First-principles data

- AlTaO4 in P-4m2, at 1.5 GPa: RPBE theoretical VBM–CBM gap 3.2 eV
- La2ScAlO6 in R-3: HSE03 theoretical minimum vertical band gap 5.953 eV
- ordered Mg0.625Zn0.375Se in R3m: MACE-MPA-0+D3(BJ) (machine-learned potential) (remark: without LO-TO splitting) highest phonon wavenumber at q = 0 (without LO–TO splitting) 343 cm-1
- ZrTa2 in I4/mmm, +1.5% uniaxial strain along [001]: EAM (force field) strain energy per atom 1.567 meV atom⁻¹, uniaxial stress (tension positive) 1.727 GPa
- 2H-SiC: PBE0@PBE theoretical minimum vertical band gap 5.731 eV [lab value: SiC (3C, F-43m): smallest direct gap = 6.0 eV (298 K)]
- CsRbMnH6 in F-43m, using the CsKMnH6 cell parameters: SCAN maximum site-projected spin moment 3.041 Bohr magnetons
- Rb4CrPtF12 in R-3m: GGA-PBE maximum site-projected spin moment 1.607 Bohr magnetons
- Ag3AuI4 in P3m1, -1.5% equibiaxial strain in (0001), other strain components zero: PBE+D3(BJ) strain energy per atom 2.909 meV atom⁻¹, avg. in-plane stress (+ = tension) -1.030 GPa
- LaAg in Pm-3m: WC N(E) within ~0.2 eV of EF 1.059 states/eV per atom, Fermi velocity averaged over the Fermi surface 4.700 10⁵ m/s
- MoAl3 in I4/mmm: GGA-PBEsol N(E) within ~0.2 eV of EF 0.758 states/eV per atom, Fermi velocity averaged over the Fermi surface 3.122 10⁵ m/s, C11 165.8 GPa, C12 189.2 GPa, C13 84.34 GPa, C33 268.9 GPa
- HfZrTi2Se8 in C222: r²SCAN maximum distance from Ti to its first-shell neighbors 2.609 Å
- ZrTaSi2 in Pmmm, at 16 GPa: GGA-PBE theoretical VBM–CBM gap 0.0 eV
- TaVS5 in P2/m: GGA-PBEsol E_f -0.6 eV/atom
- Li2MnTa3O8 in R3m, +2% uniaxial strain along [0001]: rSCAN N(E) within ~0.4 eV of EF 0.271 states/eV per atom, DOS spin polarization near EF 8.11 %, maximum site-projected spin moment 4.333 Bohr magnetons
- Ni4Sn3Sb9 in Cm: GGA-PBE net magnetization 0.0 Bohr magnetons per atom
- YNi4Al8 in I4/mmm: GGA-PBE net magnetization 0.0 Bohr magnetons per atom